DFT results

Formula & Symmetry & Case & Method & E(ε) − E(0) [meV/atom] & Mean biaxial stress (tension positive) [GPa] \\
\hline
LaAuSO$_2$ & P2$_1$ & -1.2% biaxial strain in the (001) plane & r2SCAN meta-GGA & 1.706 & -1.131 \\